{"compound": "ordered ReS0.5Se0.5Te", "system": "nanosheet", "method": "GGA-PBEsol", "remark": "doubtful: the cell isn't fully relaxed", "electron affinity [eV]": 3.94}
{"compound": "H2Cd2O3", "system": "neutral H vacancy in a sheet, 28-atom cell", "method": "HSE", "remark": "doubtful", "electron affinity [eV]": 3.81}
{"compound": "NaLi2Sb", "space_group": "#225", "system": "(110) facet, film thickness 7.2 Å", "method": "r2SCAN+rVV10", "electron affinity [eV]": 3.24}
{"compound": "Rb2VF2Br4", "space_group": "#139", "system": "(101) facet, film thickness 11.6 Å", "method": "HSE03", "electron affinity [eV]": 4.77}